DFT results

Task: estimate the DFT-PBE result for TaWO4 (tantalum tungsten oxide) (Cmmm) (under 5 GPa) (remark: doubtful).
Answer: density of states within about 0.2 eV of the Fermi level 0.418 states/eV per atom

Q: What does DFT (r2SCAN) give for Li2IrMoO6 (lithium iridium molybdenum oxide) (R3)?
A: The density of states within about 0.2 eV of the Fermi level is 0.362 states/eV per atom, the spin polarisation near the Fermi level is -94.40 % and the largest spin moment on one atom is 0.624 μB.